Simulation summary

| Formula | Space group | Theory | Result |
|---|---|---|---|
| K2SnAs2S6 | P-3 | r2SCAN+rVV10 | net spin moment 0.00 μB per atom |
| Tl2CaS2 | P-3m1, No. 164 | r2SCAN | volumetric mass density 5.98 g/cm³; cohesion energy 3.67 eV/atom |